## ordered Ga₀.₅Al₀.₅N (space group P4/mmm), (110) surface, 8.3 Å thick film
rSCAN results
VBM depth below vacuum: 4.5 eV